First-principles data

[ωB97M-V//r2SCAN+rVV10] amorphous SiO2 with 4.1 OH/nm², reaction O-H* + GeCl4 → O-GeCl3* + HCl, in-plane cell area 1.45 nm² (remark: r2SCAN+rVV10 missed its lab check on barriers; a higher saddle may lie on the way; one patch of a glass that a learned potential made; the adsorbed and transition states count from slightly different forms of the surface; the slab has a lower form): E_TS − E_IS, with the adsorbed state as initial state (IS) = 1.14 eV
[RPBE//r2SCAN+rVV10] Si(111) surface covered with adsorbed hydrogen, reaction H* + H* → H2(g) (recombinative desorption) at two neighbouring top atoms (Si-H and Si-H), in-plane supercell area 1.15 nm² (remark: r2SCAN+rVV10 missed its lab check on barriers): activation barrier = 2.26 eV, reverse barrier height with respect to the products in their adsorbed state = 0.11 eV, overall reaction barrier, maximum energy rise from any state to a subsequent state, including product desorption = 2.26 eV